First-principles data

compound; space group; functional; remark; mixing enthalpy with respect to Fm-3m PbSe and Fm-3m PbTe [meV/atom]
Pb2TeSe; No. 123; PBE0; doubtful: it includes the strain energy of another functional's geometry; 41.13
Pb4Te3Se; No. 221; GFN1-xTB (tight binding); doubtful: the cell and its end members may not have kept one structure; 26.64